Simulation summary

monoclinic AlGaSc2In2N6 [#8] was studied in RPBE (remark: doubtful: it includes the strain energy of another functional's geometry), where its mixing enthalpy with respect to Cm In2Ga3AlN6 and Cm In2Sc3AlN6 equals 4.121 meV per atom.